Calculated properties

Task: estimate the r²SCAN+rVV10 result for the trigonal GeO2(10-11)/rhombohedral BaTiF6(01-12) interface.
Answer: work of separation per unit area 0.43 J/m^2, shortest nearest-neighbour distance across the interface 1.81 Å and interfacial dipole 0.76 eV

Q: What does r²SCAN+rVV10 give for the cubic SrO(100)/cubic AlAs(100) interface?
A: The work of separation per unit area is 1.31 J/m^2, the shortest nearest-neighbour distance across the interface is 1.78 Å and the interfacial dipole is -3.70 eV.

Q: What does HSE06+SOC give for a ZnS0.4375Se0.5625/Al0.25Ga0.75As heterostructure grown on GaAs(110) (remark: this method failed a lab check: barrier for electrons)?
A: The Ec(second layer) - Ec(first layer) is 0.186 eV.

Q: What does HSE06+SOC give for a Hg0.0625Mg0.9375Te/In0.8125Al0.1875Sb heterostructure grown on CdS0.1875Te0.8125(110)?
A: The Ev(first layer) - Ev(second layer) is -1.350 eV, the computed band gap Eg of the first layer is 2.752 eV and the computed band gap Eg of the second layer is 0.454 eV.

Task: estimate the r²SCAN+rVV10 with HSE06 band edges result for Sb(0001) on MgF2(101) (rutile structure).
Answer: ΦBn 3.47 eV

Q: What does a dielectric-dependent hybrid+SOC give for a β-Al0.25Ga1.75O3/β-Al1.25Ga0.75O3 heterostructure grown on β-Al0.25Ga1.75O3(001)?
A: The Ec(second layer) - Ec(first layer) is 0.935 eV, the computed band gap Eg of the first layer is 5.297 eV and the computed band gap Eg of the second layer is 6.407 eV.

Task: estimate the r²SCAN with HSE06 band edges result for a Zr2Si/AlSb(001) Schottky junction (remark: this method failed its lab check).
Answer: ΦBn 0.93 eV and ΦBp 0.64 eV

Task: estimate the r²SCAN+rVV10 result for the trigonal HfS2(0001)/cubic HfO2(111) interface.
Answer: work of separation per unit area 0.44 J/m^2, shortest nearest-neighbour distance across the interface 3.27 Å and interfacial dipole -0.59 eV

Q: What does r²SCAN+rVV10 give for F-43m InSb(100) on Fm-3m SrS(100)?
A: The work of separation per unit area is 0.42 J/m^2, the shortest nearest-neighbour distance across the interface is 2.68 Å and the interfacial dipole is 1.37 eV.

Task: estimate the a dielectric-dependent hybrid+SOC result for a BaZr0.75Ti0.25O3/Sr0.5Pb0.5SnO3 heterostructure grown on BaZr0.75Ti0.25O3(001).
Answer: Ev(first layer) - Ev(second layer) -0.465 eV, computed band gap Eg of the first layer 4.255 eV and computed band gap Eg of the second layer 3.041 eV

Task: estimate the HSE06 hybrid DFT result for O as an interstitial at the interface of CoSi2(001) on Si(001), with half a plane of Co (1.69×10¹⁴ per cm²) (remark: an idealized interface; the same calculation in r2SCAN failed its lab check).
Answer: Schottky barrier height change for electrons relative to the clean interface -0.01 eV

Q: What does r²SCAN+rVV10 with HSE06 band edges give for Pm-3m ScRh3(111) on P3221 SiO2(10-10) (remark: this method failed a lab check: a barrier's change between two metals on one substrate)?
A: The ΦBn is 3.67 eV and the ΦBp is 4.20 eV.